{"formula": "hafnium disulphide", "sg": "P63/mmc", "case": "phosphorus substituting for sulfur (P_S), at the allowed chemical potentials that minimize its formation energy", "xc": "r2SCAN+rVV10 with HSE06 band edges", "formation energy at the VBM for charge state +3 [eV]": -0.15, "formation energy at the VBM for charge state +2 [eV]": 0.71, "formation energy at the VBM for charge state 0 [eV]": 2.05, "formation energy at the VBM for charge state -1 [eV]": 2.80}
{"formula": "Li2B6O9F2", "sg": "Cc", "case": "oxygen-on-fluorine antisite defect (O_F), under growth conditions most conducive to the defect, on the 4a site at (0.27, 0.36, 0.15)", "xc": "r2SCAN with HSE06 band edges", "remark": "further charges may be stable", "formation energy at the VBM for charge state 0 [eV]": 2.18, "formation energy at the VBM for charge state -1 [eV]": 4.64}